formula & space group & case & theory & calculated widest gap near the Fermi level [eV] & calculated gap between filled and empty levels [eV] \\
\hline
AuSnSbTe3 & P21/m & Bi substitutional on Te (next to 3 Au, 1 Sb and 2 Sn), 1-in-12 replacement & HSE06 hybrid DFT & 0.305 & 0.000 \\